Calculated properties

ScHfIrCo in F-43m, neutral He interstitial, 32-atom cell; r2SCAN meta-GGA; density of states within about 0.4 eV of the Fermi level: 0.353 states/eV per atom; spin polarisation near the Fermi level: 51.77 %; net spin moment of the cell: 8.273 μB; largest spin moment on one atom: 1.500 μB
V4Rh4Co in I4/mmm, Pd substituting for Rh, 1 in 12; HISS (remark: doubtful: the cell isn't fully relaxed); density of states within about 0.4 eV of the Fermi level: 0.525 states/eV per atom
HfTaS2Te2 in P3m1, F substituting for S (next to 3 Ta), 1 in 8; HSE06+D3(BJ) (remark: doubtful: a reported test of magnetic order or of stability may not show what is said of it); density of states within about 0.4 eV of the Fermi level: 0.292 states/eV per atom
cubic Laves phase Cr$_2$Nb, Ag replacing Nb, 1 in 8; HSE06 hybrid DFT; density of states within about 0.4 eV of the Fermi level: 0.541 states/eV per atom